First-principles data

CdInPd10 (space group C2/m, monoclinic) | OFR2 | alloy formation enthalpy from the Cmmm parent compounds Pd5In and Pd5Cd -2.465 meV per atom